Simulation summary

crystal & space group & method & remark & result \\
\hline
Cs3AgBr4 & Pm-3m & DFT-LDA & doubtful & reciprocal of the direction-averaged inverse hole effective mass 1.076 m₀ \\
palladium dioxide & P-3m1 & LDA+U & - & reciprocal of the direction-averaged inverse hole effective mass 4.569 m₀ \\
LuWN3 & Pm & AM05 & - & reciprocal of the direction-averaged inverse hole effective mass 0.355 m₀ \\
La4Pd3PtBi4 & P-43m & hybrid DFT (HSE06) & doubtful: the gap is so narrow that the bands may be inverted & reciprocal of the direction-averaged inverse hole effective mass 0.097 m₀ \\
BaV2PdO8 & P-3 & vdW-DF2 & - & reciprocal of the direction-averaged inverse hole effective mass 2.586 m₀; VRH shear modulus G 28.68 GPa; Hill Young's modulus EH 69.80 GPa; elastic stiffness coefficient c11 69.83 GPa; elastic stiffness coefficient c12 15.48 GPa \\
Al2CN2O2 & P63/mmc & revTPSS & - & reciprocal of the direction-averaged inverse hole effective mass 1.357 m₀ \\
SrLuAuSTe2 & Cmcm & DFT (r2SCAN) & - & reciprocal of the direction-averaged inverse hole effective mass 0.294 m₀ \\
Hg6SeS5 & P1 & DFT-LDA & - & reciprocal of the direction-averaged inverse hole effective mass 0.900 m₀; mixing energy relative to HgSe and HgS in the P3221 structure 3.319 meV atom⁻¹ \\